Within the study of a defect (r2SCAN, against HSE06's band edges), lithium incorporated on the aluminum sublattice in Al2CS (space group I-42d) is found to have a defect formation energy at mid-gap under the most favorable growth conditions of 3.72 eV. Within the study of a defect (r2SCAN+rVV10, against HSE06's band edges), the cadmium interstitial in beta-As2Te3 (space group R-3m) is found to have a defect formation energy at mid-gap under the most favorable growth conditions of 1.27 eV and an interstitial formation energy at mid-gap (elemental reference) of 0.24 eV.